Crystal	Case	Functional	Remark	Segregation energy at the most stable site, relative to a substitutional site in bulk RhAl (negative = favorable segregation) [eV]
RhAl (CsCl prototype), Σ3 (111)[1-10] symmetric tilt grain boundary, Mn on Al site	0.61 nm² per solute atom	RPBE	not checked against measurements	0.02